Computed values

Compound & Space group & System & Theory & Remark & Result \\
\hline
Rb2AuCl & R-3m & - & DFT-PBEsol & without LO-TO splitting & top zone-centre optical mode 118 cm⁻¹ \\
ZrPtAl & P-62c & Au atom occupying a Pt lattice site (next to 6 Al and 3 Zr), on 1 of 12 sublattice sites & DFT-HSE06 & - & density of states within about 0.4 eV of the Fermi energy 0.282 states/eV per atom \\
Y4C2Te & R-3m & - & vdW-DF3-opt1 & - & density of states within about 0.2 eV of the Fermi energy 0.603 states/eV per atom \\
V6WO12 & R-3 & - & r2SCAN+rVV10 & - & density of states within about 0.4 eV of the Fermi energy 0.297 states/eV per atom; spin polarisation near the Fermi level 99.86 %; highest spin magnetic moment among all atomic sites 1.600 μ_B \\
K2SBr5Cl & I4mm & - & DFT-HSE06 & - & effective mass of electrons 0.39 m_e \\
MnFe5Co2 & Cmm2 & - & DFT-r2SCAN & doubtful & cell volume per atom 11.9 A^3/atom \\
ordered HfPtS1.5Se2.5 & - & As atom occupying a S lattice site (site 1 of 3) in a sheet, on 1 of 9 sublattice sites & DFT-r2SCAN & - & electron affinity 5.16 eV \\
ordered Hf0.2Ti0.8S2 & P-3m1 & - & r2SCAN+D3(BJ) & - & lattice parameter a 3.455 Å; unit-cell parameter c 28.63 Å \\
MnSeF & P3m1 & ultrathin sheet, layer count 4 & DFT-HSE06 & - & magnetic moment per atom 1.33 Bohr magnetons per atom \\
SrGaN & P4/nmm & (100) surface, 7.5 Å film & DFT-r2SCAN & - & density of states within about 0.2 eV of the Fermi energy 0.285 states/eV per atom \\
(11-20) RhCoNiAl3 surface & P3m1 & thickness t = 8.2 Å & optB88-vdW & - & density of states within about 0.2 eV of the Fermi energy 0.429 states/eV per atom; highest spin magnetic moment among all atomic sites 0.001 μ_B \\
Cd7ZnSe5Te3 & Pm & P substituting for Se (site 2 of 5), 1 in 10 & DFT (LDA) & doubtful: the moment doesn't fit the electron count, so bands are partly filled on this k-mesh & total magnetic moment per cell 0.509 μ_B; highest spin magnetic moment among all atomic sites 0.192 μ_B \\
Ca2Pd3Al4Ge & P-4m2 & - & LAK & - & density of states within about 0.4 eV of the Fermi energy 0.429 states/eV per atom \\
ordered Mg0.25Cd0.25Zn0.5O & I-4 & Cu atom occupying a Cd lattice site, on 1 of 5 sublattice sites & DFT-r2SCAN & - & computed width of the largest electronic gap close to EF 0.770 eV; computed HOMO-LUMO energy gap ΔEHL 0.770 eV \\
Cu4GaP10 & R3m & - & DFT-HSE06 & - & density of states within about 0.4 eV of the Fermi energy 0.293 states/eV per atom \\
(11-20) Sc3HfPd4 surface & R-3m & thickness t = 6.9 Å & DFT-PBEsol & - & surface formation energy 1.39 J m⁻² \\
Ba2CdSb2 & Ibam & - & DFT-r2SCAN & - & lattice parameter a 7.402 Å; length of lattice vector b 14.45 Å; unit-cell parameter c 7.175 Å \\
PdNiSb & F-43m & Pb atom occupying a Sb lattice site, on 1 of 8 sublattice sites & DFT-r2SCAN & - & lattice parameter a 5.910 Å; ⟨d⟩ from the doped site to its 4 NNs 2.625 Å; relative variation of the volume per atom 0.712 % \\
RhPt & P4/nmm & - & rev-vdW-DF2 & - & computed band gap Eg 0.00 eV \\
TaCo6Al & P-6m2 & - & DFT-r2SCAN & - & density of states within about 0.4 eV of the Fermi energy 0.962 states/eV per atom; spin polarisation near the Fermi level -66.89 %; highest spin magnetic moment among all atomic sites 1.363 μ_B \\
TaRu5Al4 & P4/mmm & neutral Al-on-Ta antisite defect, supercell of 40 atoms & DFT-HSE06 & - & density of states within about 0.4 eV of the Fermi energy 0.458 states/eV per atom \\
Mg2Th & Fd-3m & K atom occupying a Th lattice site, on 1 of 8 sublattice sites & TM & - & density of states within about 0.4 eV of the Fermi energy 0.964 states/eV per atom \\
Sr2HgGe & Fm-3m & - & r2SCAN+SOC & - & cell volume per atom 29.5 A^3/atom \\
NiPdZn10 & Imm2 & - & DFT (LDA) & doubtful: it includes the strain energy of another functional's geometry & E_f -0.18 eV per atom \\